- Ga4AlAs3Sb2 (R3m, No. 160): PET-MAD-S 1.6 (machine-learned potential) atomic volume 25.2 Å³ per atom
- BaMgAsBr (P4/nmm, No. 129), biaxially strained by +2% in the (110) plane: PBEsol static k value 20.1
- LiSr2NTe (P4/mmm): PET-OMAD-S (machine-learned potential) atomic volume 22.9 Å³ per atom
- CdGaAlSSe3 (P1, No. 1), biaxially strained by -2% in the (001) plane: r²SCAN (remark: without LO-TO splitting) top zone-centre optical mode 422 cm^-1
- MgGaAlSe2STe (P1, No. 1): N12 (remark: doubtful) directional harmonic mean hole mass ⟨1/mh*⟩⁻¹ 1.142 m₀
- SrPdPt2O6 (Cmmm, No. 65), biaxially strained by +4.5% in the (100) plane: r²SCAN (remark: without LO-TO splitting) top zone-centre optical mode 665 cm^-1
- NiPd3Zn4As4 (P-43m, No. 215): LDA (remark: doubtful) mixing enthalpy with respect to F-43m NiZnAs and F-43m PdZnAs -4.330 meV per atom
- AgHg2InSe2S2 (Cm, No. 8): HISS+SOC me* 0.10 m₀
- Cd2Si2Bi3Sb (C2, No. 5): r2SCAN50+SOC atomic volume 31.3 Å³ per atom
- KAlTe2 (C2, No. 5): HSE06 computed smallest direct gap 3.086 eV
- BeZnSe2 (P-4m2), +1% uniaxial strain along [001]: HSE06 computed smallest direct gap 3.478 eV
- pyrite-type SiN2, under uniaxial strain of +1% in the [111] direction: SevenNet-l3i5 (machine-learned potential) ΔE vs. the undeformed cell 1.476 meV per atom, uniaxial stress (tension positive) 6.272 GPa
- BaAl2Te2Se2 (Pnc2): r²SCAN (remark: without LO-TO splitting) top zone-centre optical mode 406 cm^-1
- VSi2 (Cmcm): PET-OMAD-S (machine-learned potential) (remark: doubtful: it relaxed to a cell whose proportions differ from the given one's by over 8%; without LO-TO splitting) top zone-centre optical mode 452 cm^-1
- Cd3In (Pm-3m, No. 221): LDA atomic volume 20.8 Å³ per atom
- SiF4 (I-43m, No. 217): HSE06+D3 (remark: without LO-TO splitting) top zone-centre optical mode 986 cm^-1